Computed values

Formula & Space group & Functional & avg. distance from S to its 3 NNs [Å] \\
\hline
PbSO & #18 & r2SCAN meta-GGA & 2.609 \\